DFT results

Compound; Method; Remark; Result
In0.5Ga0.5P/GaAs0.8125P0.1875 on GaAs(001); HSE06 with spin–orbit coupling; -; "electron barrier from the first layer into the second -0.076 eV; hole barrier from the first layer into the second -0.405 eV; computed first layer's gap 1.940 eV; computed second layer's gap 1.459 eV"
tin disulfide/WSeTe vdW heterojunction; r²SCAN+rVV10 with HSE06 band edges; "unreliable, as it has next to no gap; this method failed a lab check: barrier for holes"; hole barrier from the lower sheet into the upper 2.465 eV
TiN on c-BN(110); r²SCAN with HSE06 band edges; this method failed its lab check; "electron barrier 2.99 eV; hole barrier 2.79 eV"
α-W(110)/AlInAs2(001) [zincblende (100)]; r²SCAN+rVV10 with HSE06 band edges; this method failed a lab check: a barrier's change between two metals on one substrate; "electron barrier 0.65 eV; hole barrier 0.74 eV"
crystalline Hf3TaN4 gate electrode on amorphous zirconia, with 4.5 interfacial O atoms per nm²; DFT-r2SCAN; a learned potential made the glass; work function of the parted electrode 5.896 eV
TiAlN2(001) [rock salt (100)]/calcium orthogermanate (101); r²SCAN+rVV10; this method failed a lab check: work of separation; work of separation 1.30 J/m²
interface between zinc(0001) and yttrium fluoride (010); r²SCAN+rVV10; -; spacing 2.81 Å
junction between CaHf0.25Sn0.75O3 and CaZr0.5Hf0.5O3, strained to CaHf0.25Sn0.75O3 (001); a dielectric-dependent hybrid with spin–orbit coupling; this method failed a lab check: barrier for electrons; electron barrier from the first layer into the second 1.019 eV